Computed values

orthorhombic Nb5TaSe24I2 in Cccm; PET-OMat-S (machine-learned potential) (remark: doubtful: the cell and its end members may not have kept one structure); mixing energy relative to Nb3Se12I and Ta3Se12I in the P4/mnc structure -2.48 meV atom⁻¹
tetragonal Zn3S2Se in P-4m2, phosphorus-for-sulfur substitution (P_S) (site 2 of 2), 1-in-16 replacement; HSE06 (remark: doubtful: it includes the strain energy of another functional's geometry); energy of substitution 3.01 eV
MnGa12 in Im-3; PBEsol+DMFT; largest long-lived d-shell local moment in the paramagnetic state 1.833 μ_B; max. instantaneous d moment 2.692 μ_B; quasi-particle mass in units of the bare band mass 2.113
tetragonal SnPb4SSe4(110) surface in I4/m, 13.5 Å thick film; PBEsol; ionization potential (IP) 4.41 eV
monoclinic AlGaTe3 in Cc; evGW0@r2SCAN; calculated band-gap energy 1.76 eV
tetragonal nickel monoaluminide in I4_1/amd, zinc-for-aluminum substitution (Zn_Al), 1-in-18 replacement; HSE06; energy of substitution 0.85 eV
monoclinic TaHf2Se3Te3 in Cm, ultrathin sheet, layer count 2; rVV10; E_vac − E_F 4.82 eV
NiB4 in R-3m, Ga substituting for B (7-fold site), 1 in 52; PBEsol; energy of substitution 1.31 eV
orthorhombic CrV11(010) surface in Cmmm, 18.8 Å thick film; SevenNet-l3i5 (machine-learned potential); surface energy 2.51 J/m²
orthorhombic Sn4Y3 in Cmcm; BLYP; density of states within about 0.4 eV of the Fermi energy 0.416 states/eV per atom
hexagonal BiInMg14 in P-6m2, neutral magnesium vacancy (V_Mg) (next to 12 Mg), simulation box of 48 atoms; PBEsol (remark: doubtful); density of states within about 0.4 eV of the Fermi energy 0.413 states/eV per atom
orthorhombic Co6Fe5Mn in Immm, neutral boron interstitial (B_i), 24-atom cell, chemical potentials of the pure elements; HSE06 (remark: doubtful: it includes the strain energy of another functional's geometry); formation energy E_f 2.60 eV
monoclinic tungsten trioxide in P2_1/c, zinc-for-tungsten substitution (Zn_W) (site 2 of 2), 1-in-8 replacement; optB88-vdW (remark: doubtful: a missing or small moment may come from starting with too little spin, or none); net spin magnetisation per cell 0.000 μ_B; highest spin magnetic moment among all atomic sites 0.000 μ_B
tetragonal Ga4PAsSb2 in I-4, nitrogen-for-phosphorus substitution (N_P), 1-in-4 replacement; evGW@r2SCAN; calculated maximum gap around the Fermi energy 0.713 eV; calculated HOMO-LUMO energy gap ΔE_HL 0.713 eV
hexagonal Au3Sr7 in P6_3mc; r2SCAN; density of states within about 0.4 eV of the Fermi energy 0.783 states/eV per atom
monoclinic In2Sb2Ga2Te9 in C2/m; SOGGA; density of states within about 0.4 eV of the Fermi energy 0.329 states/eV per atom